Calculated properties

hydrogenated amorphous silicon carbonitride (SiCN:H) with 39% H (modelled as Si36N22C28H54), reaction Si-N + HCl → Si-Cl + H-N of one molecule with one Si-N bond, at one 1.77 Å bond picked as typical, with the attacked Si bonded to 3 N and 1 C, and the leaving N to 3 Si at angles of 118° and 122° to the bond, before the molecule comes | r2SCAN+rVV10 (remark: the glass is a bond-switching model) | Bader charge on the attacked Si atom 3.03 e | QTAIM charge of the leaving N atom -2.31 e
amorphous organosilicate dielectric (SiCOH) averaging 0.67 methyl groups per silicon atom (simulated as Si27C18O45H54), reaction Si-CH3 + HBr → Si-Br + CH4 of one molecule with one Si-CH3 bond, TS geometry, one site chosen for a low TS energy (before reaction: bond length 1.83 Å, Si under attack bound to 3 O and 1 C, departing C bound to 3 H and 1 Si at 110°, 110° and 113° from the bond) | r2SCAN+rVV10 (remark: the glass is a bond-switching model) | Bader charge on the attacked Si atom 3.15 e | QTAIM charge of the leaving C atom -0.31 e | Bader charge on the Br atom of the molecule -0.68 e | AIM charge on the hydrogen atom being transferred -0.08 e